{"compound": "2H-WSe2", "system": "defect pair of a Se vacancy defect and a H interstitial defect (Vac_Se–H_i), 2H polytype, at the measured lattice, charge +1, atom: Se with 3 W at 2.51 to 2.53 Å, 4.2 Å from the defect", "method": "PBEsol ΔSCF on r2SCAN geometries", "remark": "such values missed their lab check, which had only other elements", "core-level Se 3d binding-energy shift (relative to the perfect crystal) [eV]": 0.44}